DFT results

Formula, Symmetry, Method, Formation energy [eV per atom]
GaIn2P3, I-4m2, PET-OMAD-S (machine-learned potential), -0.3